DFT results

NiSi(111) slab with one Ga atom substituted at the Si site 0.3 Å below its Ni/Si-terminated surface, axes b < a < c | BEEF-vdW on rescaled rev-vdW-DF2 geometries (remark: the same calculation in rev-vdW-DF2 missed its lab check on pure metals) | E_form(Ga_Si) with respect to GaH3(g) − 3/2 H2(g) and solid Si -1.60 eV | ΔE_seg (this site minus the equivalent site at 4.9 Å depth) -0.48 eV
W_Nb in NbSi2(10-12) (Si-terminated, site depth 1.2 Å) | RPBE on rescaled rev-vdW-DF2 geometries (remark: the same calculation in rev-vdW-DF2 missed its lab check on pure metals) | energy to replace one niobium atom with tungsten using the elemental solids as reservoirs 0.73 eV | ΔE_seg (this site minus the equivalent site at 4.1 Å depth) 0.00 eV
Mo-for-Zr substitution in amorphous Ni50Zr50, mean over sites | r²SCAN (remark: not checked against measurements; a learned potential made the glass; only 2 sites gave a value) | energy of substitution with Mo and Zr chemical potentials taken from the bulk elements 0.85 eV
single tin solute atom on a substitutional site 4.6 Å below the (110) surface of tantalum | rev-vdW-DF2 (remark: this method missed its lab check on pure metals) | E_sub (Sn replacing Ta, solid α-Sn and solid Ta references) -0.17 eV
Mg substituting for one Si atom at a depth of 0.5 Å in Si-terminated tetragonal MoSi2(112) | RPBE on rescaled rev-vdW-DF2 geometries (remark: the same calculation in rev-vdW-DF2 missed its lab check on pure metals) | energy to replace one silicon atom with magnesium using the elemental solids as reservoirs 0.04 eV | ΔE_seg (this site minus the equivalent site at 4.4 Å depth) -1.43 eV
In in place of one Co atom in the top plane of the ferromagnetic Co(0001) surface, In relaxes off the site | RPBE on rescaled rev-vdW-DF2 geometries (remark: the same calculation in rev-vdW-DF2 missed its lab check on pure metals) | formation energy of substitutional In on the Co site relative to InH3(g) − 3/2 H2(g) and ferromagnetic Co(s) -2.42 eV | ΔE_seg (this site minus the equivalent site at 4.0 Å depth) -1.91 eV
one titanium atom incorporated in delta-phase Ni2Si at the nickel lattice site 4.4 Å below the (100) surface terminated by nickel, axes b < a < c | r2SCAN+rVV10 on rescaled rev-vdW-DF2 geometries (remark: the same calculation in rev-vdW-DF2 missed its lab check on pure metals; the clean slab may be magnetic) | reaction energy for substituting Ti for Ni, consuming solid Ti and forming ferromagnetic solid Ni 0.24 eV
Br in place of one Ti atom in the top plane of the Ti(0001) surface, Br relaxes off the site | r2SCAN+rVV10 on rescaled rev-vdW-DF2 geometries (remark: the same calculation in rev-vdW-DF2 missed its lab check on pure metals; magnetic, but relaxed without spin; metastable, as the impurity lies lower away from the site) | Br_Ti defect formation energy with chemical potentials fixed by gas-phase HBr minus ½ H2 for Br and the elemental solid for Ti -2.25 eV | ΔE_seg (this site minus the equivalent site at 4.5 Å depth) -3.24 eV